DFT results

* gas-phase dissociative ionization e⁻ + GaHMe2 → GaHMe + CH3⁺ + 2 e⁻: B2GP-PLYP-D3(BJ)//ωB97X-D3(BJ) (remark: not checked against measurements) thermodynamic energy threshold E_thr at 0 K 12.96 eV
* the gas-phase ion-pair formation e⁻ + P(OH) → P⁺ + OH⁻ + e⁻: r2SCAN-D4//ωB97X-D3(BJ) (remark: not checked against measurements) thermodynamic energy threshold E_thr at 0 K 12.77 eV
* gas-phase dissociative ionization e⁻ + InCl(NEtMe) → InCl + NEtMe⁺ (rearranged) + 2 e⁻: PBE0-D3(BJ)//ωB97X-D3(BJ) (remark: not checked against measurements) thermodynamic energy threshold E_thr at 0 K 5.80 eV
* gas-phase dissociative electron attachment e⁻ + InMe2(OSiH3) → InMe2 + SiH3O⁻: B2GP-PLYP-D3(BJ)//ωB97X-D3(BJ) (remark: not checked against measurements) thermodynamic energy threshold E_thr at 0 K 1.17 eV
* gas-phase dissociative ionization e⁻ + ZrCl2(OMe)2 → ZrCl(OMe)2 + Cl⁺ + 2 e⁻: r2SCAN-D4//ωB97X-D3(BJ) (remark: not checked against measurements) thermodynamic energy threshold E_thr at 0 K 18.13 eV
* gas-phase electron-impact dissociative ionization e + TiCl4(OH2) → TiCl3(OH2)⁺ + Cl + 2e: r2SCAN-D4//ωB97X-D3(BJ) (remark: not checked against measurements) thermodynamic energy threshold E_thr at 0 K 10.87 eV
* the gas-phase dissociative electron attachment e⁻ + CH2=CF → C2HF⁻ + H, parent molecule: 1-fluorovinyl radical: CCSD(T)//ωB97X-D3(BJ) (remark: not checked against measurements) thermodynamic energy threshold E_thr at 0 K 2.39 eV
* gas-phase dissociative electron attachment e⁻ + CF3C≡CH → CF3⁻ + C2H, parent molecule: 3,3,3-trifluoropropyne: B2GP-PLYP-D3(BJ)//ωB97X-D3(BJ) (remark: not checked against measurements) thermodynamic energy threshold E_thr at 0 K 3.74 eV